First-principles data

r²SCAN run on monoclinic HfZrO4 (space group P2_1) finished: average volume per atom = 11 Å3/atom
r²SCAN run on inverse Heusler Fe2NiSi finished: average volume per atom = 11 Å3/atom
r2SCAN+U run on triclinic Cr8O21 (space group P-1) finished: average volume per atom = 14 Å3/atom
r²SCAN run on AuBe5-type ZrNi5 finished: average volume per atom = 12 Å3/atom